DFT results

AlCu in P4/mmm, +2% biaxial strain in the (110) plane | PBEsol | softest optical mode frequency at q = 0 (negative if unstable): 203.9 cm^-1
orthorhombic ordered Ge0.5Si0.5O2 in Pmn2_1, orthorhombic, sheared by +1.5% between the [001] and [100] axes | rigid-ion Morse (force field) | softest optical mode frequency at q = 0 (negative if unstable): 153.7 cm^-1
hexagonal GeSi2C3 in P6_3mc, hexagonal | PBE | softest optical mode frequency at q = 0 (negative if unstable): 102.6 cm^-1 | relative permittivity εr (electronic contribution, averaged over directions): 7.415 | polarization-averaged long-wavelength refractive index: 2.723 | linear birefringence (e-ray index minus o-ray index): 0.052
tetragonal Co3Ni2Si10 in I4/mmm, tetragonal | MACE-MPA-0 (machine-learned potential) | softest optical mode frequency at q = 0 (negative if unstable): 96.30 cm^-1
ScInO3 in R32 | PBEsol | softest optical mode frequency at q = 0 (negative if unstable): 155.6 cm^-1
cubic CsLaFeTaO6 in F-43m, cubic | PET-OMat-S (machine-learned potential) | softest optical mode frequency at q = 0 (negative if unstable): -180.5 cm^-1
BiSbTe3, sheet | MACE-MPA-0 (machine-learned potential) | softest optical mode frequency at q = 0 (negative if unstable): 37.77 cm^-1
tetragonal ordered Sc0.5Ga0.5N in P-4m2, tetragonal | SevenNet-l3i5 (machine-learned potential) | softest optical mode frequency at q = 0 (negative if unstable): 182.5 cm^-1